First-principles data

AlN(10-10) covered by PbSe(100) was studied in r2SCAN+rVV10 with HSE06 band edges, where its VBO (PbSe relative to AlN) equals 2.16 eV.
Within HSE06 + SOC, the Cd₀.₀₆₂₅Zn₀.₉₃₇₅Se/AlSb₀.₁₈₇₅P₀.₈₁₂₅ heterojunction, coherently strained to (110)-oriented Ge is found to have a VBO (Cd0.0625Zn0.9375Se relative to AlSb0.1875P0.8125) of -0.617 eV, a calculated bandgap of Cd0.0625Zn0.9375Se of 2.235 eV and a calculated bandgap of AlSb0.1875P0.8125 of 1.595 eV.